| Crystal | System | Method | Remark | Transition-state energy referenced to the vapour-phase reactant [eV] |
|---|---|---|---|---|
| the reaction CH3CH2OH* → CH3CH2O* + H* on Rh(111) precovered with 1.9 (Cp) per nm² | 1.57 nm² cell | RPBE//rev-vdW-DF2 | any barrier to entering the layer is left out | 1.09 |
| reaction Ru(hfac)2(CO)2* → Ru(CF3C(O)CC(CF3)O)(hfac)(CO)2* + H* on Ru(0001) precovered with 3.8 CO per nm² | 1.59 nm² cell, hfac: hexafluoroacetylacetonate | rev-vdW-DF2 | this method missed its lab check on clean surfaces' barriers; the barrier may be too high, as the path starts above the reactants' lowest state; any barrier to entering the layer is left out | -1.85 |
| (CH₃)₃CN ligand dissociation Mo((CH₃)₃CN)2Cl₂* → Mo((CH₃)₃CN)Cl₂* + (CH₃)₃CN* on molybdenum(110) at an Si precoverage of 11.4 nm⁻² | slab cell with a surface area of 1.75 nm² | RPBE//rev-vdW-DF2 | the barrier may be too high, as the path starts above the reactants' lowest state; the surface itself rearranges | 1.27 |